Formula; Space group; Functional; Remark; Energy relative to the Pmma structure [meV/atom]
cubic FeMn; Pm3̄m; PBEsol+SOC; doubtful: it includes the strain energy of another functional's geometry; 231.2